First-principles data

According to HSE06 on r2SCAN+rVV10 geometries, Al/Ta co-doped tetragonal HfO2 (P42/nmc) with 6.25% Al and 6.25% Ta on the cation sites (epitaxial constraint: polar phase (001), biaxial strain +2%, orientation of lowest energy for this phase, 1 SQS, Hf28Al2Ta2O64) (remark: the same calculation in r2SCAN+rVV10 missed its lab check; the tetragonal cell is distorted, and is tetragonal only on average) has a relative phase energy with the monoclinic film taken as zero of 94.0 meV per formula unit. According to r2SCAN, intermetallic ZrAl3 (I4/mmm) (D0_23, relaxed tension along [110]) has a tensile modulus at low strain of 247 GPa. According to r2SCAN + Kubo-Greenwood on PBEsol geometries, chlorine atoms randomly occupying aluminum lattice sites in intermetallic CuAl2 (I4/mcm) (4% of Al sites, equivalent to 2.9 per 100 total lattice sites, no thermal vibrations, isotropic average) (remark: many defects may have changed form on relaxing) has a residual resistivity ρ_0 of 33.8 μΩ-cm and a specific residual resistivity of the defects ρ_0/c of 12 μΩ cm per % of sites. At the PBE0-D3(BJ)//ωB97X-D3(BJ) level, the pre-reactive complex of the abstraction Ga(CH3)3 + NH2 → Ga(CH2)(CH3)2 + NH3 in the gas phase (2S+1 = 2) (remark: not checked against measurements) shows a relative enthalpy ΔH at 298 K (isolated reactants taken as zero) of -88.3 kJ mol⁻¹.